Calculated properties

Compound & Space group & Functional & Result \\
\hline
trigonal La4As2Cl3 & P-3m1 & r2SCAN+rVV10 & atomic volume 28.6 Å³/atom \\
MnRuIrAl & F-43m & DFT-r2SCAN & calculated band gap Eg 0.00 eV \\
NaNO & P21/c & DFT-r2SCAN & density of states effective mass for electrons 8.3 m_0; conduction band effective density of states Nc at room temperature 6e+20 cm⁻³; gap to the next-higher conduction band 0.00 eV; mh* 7.0 m_0; density-of-states mass md* for holes 9.7 m_0; valence-band effective DOS at room temperature 7.6e+20 cm⁻³ \\
monoclinic V4Cr2Si3C3 & C2/c & DFT-r2SCAN & Drude plasma energy ħΩ_p 2.58 eV; square root of the mean-square Fermi velocity 2.25 ×10⁵ m/s; product of electrical resistivity ρ and carrier mean free path λ 18.0 ×10⁻¹⁶ Ω m²; lowest Drude plasma frequency 2.16 eV; maximum plasma frequency 2.77 eV; ρ0λ along the best axis 16.0 ×10⁻¹⁶ Ω m² \\
monoclinic Rh4InSb3 & Pm & DFT-r2SCAN & average partial charge on rhodium by Bader partitioning -0.53 e; average partial charge on indium by Bader partitioning 0.64 e; average partial charge on antimony by Bader partitioning 0.49 e \\
tetragonal Zr4InGe & P4/mcc & DFT-r2SCAN & mean imaginary part of the interband dielectric function from 800 to 2500 nm 32 \\
monoclinic LaAl3O6 & C2/c & DFT-r2SCAN & average partial charge on lanthanum by Bader partitioning 2.22 e; average partial charge on aluminum by Bader partitioning 2.56 e; average partial charge on oxygen by Bader partitioning -1.65 e \\
orthorhombic PtZnAl & Cmcm & DFT-r2SCAN & density of states at the Fermi energy 0.28 per eV per atom \\
orthorhombic RhPdZn6 & Fmmm & DFT-r2SCAN & interband ε2 at 0.5 eV 124; interband ε2 at 0.75 eV 47; interband ε2 at 1 eV 42; interband ε2 at 1.25 eV 32; interband ε2 at 1.5 eV 21; interband ε2 at 2 eV 13 \\
monoclinic KAsOF4 & P2_1/c & DFT-r2SCAN & elastic shear modulus 10.9 GPa; Young modulus 27.4 GPa; Poisson's ratio ν 0.25; density 3.45 g cm⁻³; bulk modulus B 16.3 GPa; Ranganathan–Ostoja-Starzewski anisotropy index 1.8 \\
rhombohedral SmSI & R-3m & r2SCAN+rVV10 & energy spacing of the two uppermost valence bands 0.54 eV \\
orthorhombic TiPdZn6 & Amm2 & DFT-r2SCAN & C44 33.0 GPa; C55 43.9 GPa; C66 69.6 GPa \\